In the lab, unstrained BeO (P63mc) shows a band gap of 10.6 eV.
Task: estimate the r2SCAN50 result for BeO (space group I4/m) (+4.5% biaxial strain in the (001) plane, other dimensions held).
Answer: calculated E$_g$ 10.94 eV